Computed values

cubic GaZrPd2 (space group No. 225) by the RPA on two polymorphs (on r2SCAN's orbitals) => E_RPA − E_RPA(other polymorph) 14 meV per atom
orthorhombic lead(IV) oxide (space group No. 62) by the RPA on two polymorphs (on r2SCAN's orbitals) => E_RPA − E_RPA(other polymorph) 55 meV per atom
orthorhombic GeSiO4 (space group No. 65) by the RPA on two polymorphs (on r2SCAN's orbitals) => E_RPA − E_RPA(other polymorph) 14 meV per atom
rock-salt ScSe (space group Fm-3m) by the RPA on two polymorphs (on r2SCAN's orbitals) => E_RPA − E_RPA(other polymorph) 29 meV per atom